We ran r2SCAN on the (110) TaNiAs surface (Pnma, No. 62) (ISPIN = 1) and found that its γ_surf is 1.55 J m⁻².
When the (10-11) surface of Lu2ReRu3 (P63/mmc) is calculated with r2SCAN, the γ_surf is 2.32 J m⁻².
We ran PBEsol on the (0001) Zr15WO9N16 surface (R3, No. 146) and found that its γ_surf is 1.25 J m⁻².
We ran r2SCAN+rVV10 on the (110) Se5S surface (C2, No. 5) and found that its γ_surf is 0.17 J m⁻².
We ran r2SCAN+U on the (101) ZnNi4O5 surface (C2/m, No. 12) and found that its γ_surf is 1.07 J m⁻².
When the (10-11) KCuIn2S4 surface (R3m, No. 160) is calculated with r2SCAN+rVV10 (remark: perhaps lowered by a distortion), the γ_surf is 0.46 J m⁻².
When the (010) surface of RbNaGe2O5 (P21/c) is calculated with r2SCAN, the γ_surf is 0.45 J m⁻².
When the (0001) surface of BaScHf3Ta2Sb3S18 (P321) is calculated with r2SCAN, the γ_surf is 0.13 J m⁻².
We ran r2SCAN on the (121) surface of Na5NdO4 (Immm) and found that its γ_surf is 0.58 J m⁻².
When the (102) SrCaGe surface (Pnma, No. 62) is calculated with r2SCAN+rVV10, the γ_surf is 0.87 J m⁻².
When the (011) Zn2Ga7As9 surface (Imm2, No. 44) is calculated with r2SCAN, the γ_surf is 0.68 J m⁻².
We ran r2SCAN on the (10-14) surface of Sc2GeAs (R-3m) and found that its γ_surf is 0.82 J m⁻².
We ran r2SCAN on the (221) L12 ZrRh3 surface and found that its γ_surf is 2.43 J m⁻².
When the (0001) surface of Al2Nb6O11 (P-3m1) is calculated with r2SCAN, the γ_surf is 1.29 J m⁻².
When the (100) surface of La4Ge3 (I-43d) is calculated with r2SCAN+rVV10, the γ_surf is 1.17 J m⁻².
We ran r2SCAN on the (312) ordered TiFe2Sn0.5Si0.5 surface (P4/mmm, No. 123) (remark: may be polar) and found that its γ_surf is 2.20 J m⁻².
When the (001) surface of Na4Zn3S5 (Pnma) is calculated with r2SCAN, the γ_surf is 0.48 J m⁻².
When the (10-12) InSb2Se6 surface (P-31m, No. 162) is calculated with r2SCAN+rVV10, the γ_surf is 0.27 J m⁻².
When the (01-1) Gd16Si8O37 surface (P1, No. 1) is calculated with r2SCAN, the γ_surf is 1.02 J m⁻².
When the (101) Mg8Zn8Sn8Ge8AsN31 surface (P1, No. 1) is calculated with r2SCAN (remark: may be polar), the γ_surf is 1.55 J m⁻².
We ran r2SCAN on the (001) Tm3Pt2Ga9 surface (Immm, No. 71) and found that its γ_surf is 1.34 J m⁻².
When the (01-12) Ba2Cu2Te surface (R-3m, No. 166) is calculated with PBEsol, the γ_surf is 0.51 J m⁻².
We ran r2SCAN on the (211) Zr6In2N surface (Fm-3m, No. 225) and found that its γ_surf is 1.72 J m⁻².
When the (11-21) Ba4Ca8H21F3 surface (P321, No. 150) is calculated with r2SCAN (remark: perhaps lowered by a distortion), the γ_surf is 0.57 J m⁻².